triclinic V₅K₃O₁₀ (No. 1) | DFT-PBE | formation energy: -2.2 eV atom⁻¹
monoclinic VAgF₇ (No. 15) | DFT-r2SCAN | formation energy: -2.3 eV atom⁻¹